compound	case	method	remark	quadrupole coupling C_Q of ¹⁷O [MHz]	field-gradient asymmetry η
amorphous InGaZnO₄ quenched at 270 K/ps	O atom (bonded to 1 In, 1 Ga and 1 Zn; to 2 In, 1 Ga and 1 Zn without the defect; 2.23 Å from the defect) at an O vacancy holding one H (charge -1; as H on metal; the missing O was bonded to 1 In and 2 Ga; nearest metals Ga at 1.7 Å, Ga at 1.8 Å, In at 2.5 Å, Ga at 3.4 Å and Zn at 3.4 Å)	r²SCAN	such values missed their lab check; a learned potential made the glass; metals trap two of the electrons, and in HSE06 such forms are almost never as stable as charge +1; includes a lasting rearrangement of the glass	5.68	0.52